First-principles data

[r²SCAN] AmK5O6 (C2/m, No. 12): formation energy relative to the convex hull = 0.0 meV atom⁻¹, cohesive energy per atom = 3.82 eV/atom, theoretical density = 4.16 g cm⁻³, formation energy E_f calculated with spin–orbit coupling (SOC) = -1.939 eV/atom
[r²SCAN] Ge2Sc2Ta (P4/mbm, No. 127): size of the spin moment per tantalum atom with spin-orbit interaction included = 0.56 Bohr magnetons
[r²SCAN] Au4InLa5 (P4/mmm, No. 123): density of states at the Fermi energy including spin-orbit interaction = 0.70 per eV per atom
[r²SCAN+rVV10] BrCl6KTc (C2, No. 5): density-of-states mass of conduction electrons = 20 m0, conduction band effective density of states N_c at room temperature = 2.3e+21 per cm³, energy of the next same-spin conduction band above the lowest conduction band = 0.19 eV, m_h* = 23 m0, hole DOS mass m_dh = 15 m0, VB effective density of states at room temperature = 1.5e+21 per cm³